Calculated properties

PBEsol + non-self-consistent spin-orbit coupling on rescaled r²SCAN geometries gives a freestanding 1.04-nm-thick (100)-oriented thin film of RuAl (space group Pm-3m) (7 atomic layers, Al-terminated on both sides, T = 300 K, transport along [010]) (remark: not checked against measurements) a ballistic Landauer conductance per width of 10.8 G₀/nm, a G_ballistic/A of 0.803 ×10¹⁵ S/m², a specific ballistic conductance (G/A) divided by its bulk value of 0.635 and a conductivity relative to bulk at the same constant relaxation time of 0.580.

DFT (r2SCAN) predicts that a free-standing 0.62 nm thick (111) film of Cu (space group Fm-3m) (3 atomic layers, with 9 Cl atoms/nm² adsorbed in an ordered layer on the top face, 300 K, current along [10-1]) (remark: not checked against measurements; the adsorbed atoms are so close that they probably repel and overlap) has a ballistic Landauer conductance per width of 6.90 G₀/nm, a G_ballistic/A of 0.863 ×10¹⁵ S/m², a specific ballistic conductance (G/A) divided by its bulk value of 0.735, a conductivity relative to bulk at the same constant relaxation time of 0.530 and a ballistic conductance ratio G/G_clean (same crystallographic direction) of 0.663.